Calculations on the Sr-La-Ag-Ga compound SrLaAg₂Ga₂ [P3̄m1] with SevenNet-0 (machine-learned potential) yield a C44 of 13.51 GPa, a Poisson's ratio (Hill) of 0.340, a longitudinal sound velocity vl (polycrystalline) of 3.177 km s⁻¹, a S-wave velocity of the polycrystalline material of 1.565 km s⁻¹ and a Debye temperature derived from elastic moduli of 177.2 K.

Calculations on ordered Mg₀.₅Cd₀.₅S₀.₂₅Te₀.₇₅ [Cm] (-3.6% (001) biaxial strain) with DFT (r2SCAN) yield a strain energy per atom of 14.29 meV per atom and an average in-plane stress (tensile positive) of -2.037 GPa.